First-principles data

crystal; space group; case; functional; remark; result
Ru2O3; C2/c; fluorine atom occupying an oxygen lattice site (F_O) (site 2 of 2), dopant: F, 16.7%; revPBE; -; DOS within ~0.4 eV of EF 0.607 states/eV per atom
Mg2Cd2STe3; Pmm2; In substituting for Cd (next to 4 Te), 1 in 8; DFT-r2SCAN; doubtful; "net spin magnetic moment per cell 0.493 Bohr magnetons; largest single-site spin moment (m_max) 0.124 Bohr magnetons"
ZrWS3Se; P3m1; -; PBE+D3(BJ); -; DOS within ~0.4 eV of EF 0.227 states/eV per atom
perovskite MgGeO3; -; (001)-oriented surface, 7.4 Å thick layer; DFT (LDA); -; surface formation energy 1.69 J m⁻²
rhombohedral CsGeBr3; -; (11-20)-oriented surface, 8.0 Å thick layer; PBE0@PBE; -; ionization potential (IP) 6.68 eV
CrO2; -; (001) film, about 7 Å thick, with S for the outermost O; DFT-PBEsol; -; "DOS within ~0.2 eV of EF 0.338 states/eV per atom; DOS spin polarization near EF 95.87 %; largest single-site spin moment (m_max) 2.619 Bohr magnetons"
Li2SeO4; P21/c; -; DFT-PBEsol; -; CBM effective mass 0.75 mₑ
GeSi9; I-4m2; -; GFN1-xTB (tight binding); -; B0 83 GPa
W2Ti; P-3m1; (0001)-oriented surface, 16.5 Å thick layer; DFT (LDA); -; theoretical band-gap energy 0.00 eV
In4FeMnO8; F-43m; -; DFT-PBEsol; not the ground state; volume per atom 13.0 Å^3/atom
Si3Ge7; R3m; neutral Si interstitial, 40-atom cell; revTPSS; doubtful; "net spin magnetic moment per cell 0.218 Bohr magnetons; largest single-site spin moment (m_max) 0.037 Bohr magnetons"
γ-Ge3N4; Fd-3m; Sc substituting for Ge (6-fold site), 1 in 12; DFT-PBEsol; -; ΔE_sub -1.16 eV
ZrC; -; (001)-oriented film, ~9 Å thick, outermost Zr replaced by Ti; DFT-PBEsol; -; theoretical band-gap energy 0.00 eV
Nb3SrO6; R3m; yttrium atom occupying a strontium lattice site (Y_Sr), on 1 of 7 sublattice sites; PET-OMAD-S (machine-learned potential); -; ΔE_sub -0.38 eV
NbW2Mo; Imm2; (010) surface, 4.5 Å film; DFT-PBE; -; surface formation energy 2.85 J m⁻²
YAgTe2; P-421m; (100) surface, 6.9 Å film; DFT-r2SCAN; -; electron affinity 3.95 eV
Co2Ca2O5; Pbam; lead atom occupying a cobalt lattice site (Pb_Co), on 1 of 8 sublattice sites; DFT-PBEsol; -; "DOS within ~0.4 eV of EF 0.551 states/eV per atom; DOS spin polarization near EF -60.52 %; net spin magnetic moment per cell 14.52 Bohr magnetons; largest single-site spin moment (m_max) 1.595 Bohr magnetons"
Mo4SrBa3O16; P1; nitrogen atom occupying an oxygen lattice site (N_O) (site 16 of 16), on 1 of 32 sublattice sites; DFT-r2SCAN; -; "theoretical largest eigenvalue gap in the neighborhood of the Fermi level 2.396 eV; theoretical energy gap between occupied and unoccupied states 1.186 eV"
HgPtPdTe3; C2/m; -; PET-OMat-S (machine-learned potential); -; "arithmetic mean of the Voigt and Reuss shear moduli 18.42 GPa; Hill Young's modulus EH 49.22 GPa; highest Gamma-point phonon wavenumber of the calculated cell 200.8 1/cm; Pt2HgTe3–Pd2HgTe3 mixing energy (P-3m1 endmembers as reference) 0.153 meV/atom; polycrystalline Poisson's ratio ν (Hill average) 0.336; polycrystalline P-wave velocity 2.787 km/s"
BN; -; silicon atom occupying a boron lattice site (Si_B) in a sheet, on 1 of 16 sublattice sites; DFT-r2SCAN; -; "theoretical largest eigenvalue gap in the neighborhood of the Fermi level 2.354 eV; theoretical energy gap between occupied and unoccupied states 2.354 eV"
SnPbS2; P4/mmm; -; DFT-PBEsol; -; volume per atom 24.6 Å^3/atom
NaCl-type AgCl; -; (001)-oriented surface, 5.4 Å thick layer; PW91; -; surface formation energy 0.17 J m⁻²
SnVO4; Cmmm; (100)-oriented surface, 13.0 Å thick layer; PW91; doubtful: it includes the strain energy of another functional's geometry; surface formation energy 0.77 J m⁻²
Zn2HgSeTe2; Cm; neutral mercury-on-selenium antisite defect (Hg_Se), biaxially strained by +4.5% in the (10-10) plane (ordered-cell indices), supercell of 24 atoms; DFT-HSE06; -; theoretical energy gap between occupied and unoccupied states 0.335 eV